With r²SCAN, we obtain for tetragonal Hf2ZrNi9 (P4/mmm, tetragonal) an absorptive part of the interband relative permittivity at 0.5 eV of 3.2, an absorptive part of the interband relative permittivity at 0.75 eV of 14, an absorptive part of the interband relative permittivity at 1 eV of 14, an absorptive part of the interband relative permittivity at 1.25 eV of 18, an absorptive part of the interband relative permittivity at 1.5 eV of 40 and an absorptive part of the interband relative permittivity at 2 eV of 41.
With r²SCAN, we obtain for orthorhombic CuSnSbS4 (Imma, orthorhombic) an absorptive part of the interband relative permittivity at 0.5 eV of 0.21, an absorptive part of the interband relative permittivity at 0.75 eV of 3.0, an absorptive part of the interband relative permittivity at 1 eV of 5.5, an absorptive part of the interband relative permittivity at 1.25 eV of 8.2, an absorptive part of the interband relative permittivity at 1.5 eV of 5.1 and an absorptive part of the interband relative permittivity at 2 eV of 3.5.
With r²SCAN, we obtain for YPt2Zn (R-3m) an absorptive part of the interband relative permittivity at 0.5 eV of 67, an absorptive part of the interband relative permittivity at 0.75 eV of 65, an absorptive part of the interband relative permittivity at 1 eV of 42, an absorptive part of the interband relative permittivity at 1.25 eV of 26, an absorptive part of the interband relative permittivity at 1.5 eV of 19 and an absorptive part of the interband relative permittivity at 2 eV of 13.
With r²SCAN, we obtain for BaAg2GaAl (Imm2) an absorptive part of the interband relative permittivity at 0.5 eV of 18, an absorptive part of the interband relative permittivity at 0.75 eV of 26, an absorptive part of the interband relative permittivity at 1 eV of 30, an absorptive part of the interband relative permittivity at 1.25 eV of 26, an absorptive part of the interband relative permittivity at 1.5 eV of 30 and an absorptive part of the interband relative permittivity at 2 eV of 18.
Calculations on cubic Hf2FeCo (Fm-3m, cubic) with r²SCAN yield an absorptive part of the interband relative permittivity at 3 eV of 17 and an absorptive part of the interband relative permittivity at 5 eV of 11.
Calculations on V12MoSi3 (Pmmm) with r²SCAN yield an absorptive part of the interband relative permittivity at 0.5 eV of 138, an absorptive part of the interband relative permittivity at 0.75 eV of 86, an absorptive part of the interband relative permittivity at 1 eV of 68, an absorptive part of the interband relative permittivity at 1.25 eV of 52, an absorptive part of the interband relative permittivity at 1.5 eV of 43 and an absorptive part of the interband relative permittivity at 2 eV of 28.
Calculations on MnFe2NiN (P4/mmm) with r²SCAN yield an absorptive part of the interband relative permittivity at 3 eV of 16 and an absorptive part of the interband relative permittivity at 5 eV of 8.1.
With r²SCAN, we obtain for EuPt2H6 (P4/mmm) an absorptive part of the interband relative permittivity at 3 eV of 2.8 and an absorptive part of the interband relative permittivity at 5 eV of 2.4.
Calculations on orthorhombic TaNb2MoCo2 (Fmm2, orthorhombic) with r²SCAN yield an absorptive part of the interband relative permittivity at 0.5 eV of 115, an absorptive part of the interband relative permittivity at 0.75 eV of 68, an absorptive part of the interband relative permittivity at 1 eV of 53, an absorptive part of the interband relative permittivity at 1.25 eV of 45, an absorptive part of the interband relative permittivity at 1.5 eV of 43 and an absorptive part of the interband relative permittivity at 2 eV of 35.
Calculations on orthorhombic La2Ni3Si (Fmmm, orthorhombic) with r²SCAN yield an absorptive part of the interband relative permittivity at 3 eV of 12 and an absorptive part of the interband relative permittivity at 5 eV of 5.6.
With r²SCAN, we obtain for kappa-Zr9Re4B an absorptive part of the interband relative permittivity at 3 eV of 19 and an absorptive part of the interband relative permittivity at 5 eV of 11.
With r²SCAN, we obtain for orthorhombic ZrFeGa (Imma, orthorhombic) an absorptive part of the interband relative permittivity at 3 eV of 14 and an absorptive part of the interband relative permittivity at 5 eV of 9.0.
Calculations on monoclinic SrAgPb2Cl8 (P2/m, monoclinic) with r2SCAN+rVV10 yield an absorptive part of the interband relative permittivity at 3 eV of 0.91 and an absorptive part of the interband relative permittivity at 5 eV of 2.1.
With r²SCAN, we obtain for Ca2ZrRh3 (Cmmm) an absorptive part of the interband relative permittivity at 3 eV of 9.0 and an absorptive part of the interband relative permittivity at 5 eV of 9.2.
Calculations on ZrV8W3 (P3m1) with r²SCAN yield an absorptive part of the interband relative permittivity at 3 eV of 21 and an absorptive part of the interband relative permittivity at 5 eV of 16.
Calculations on tetragonal Sc4MgAl3 (P4/mmm, tetragonal) with r²SCAN yield an absorptive part of the interband relative permittivity at 0.5 eV of 10, an absorptive part of the interband relative permittivity at 0.75 eV of 11, an absorptive part of the interband relative permittivity at 1 eV of 15, an absorptive part of the interband relative permittivity at 1.25 eV of 24, an absorptive part of the interband relative permittivity at 1.5 eV of 35 and an absorptive part of the interband relative permittivity at 2 eV of 26.